compound, method, volume [Å³/atom]
rock-salt MgSe, MACE-MPA-0 (machine-learned potential), 21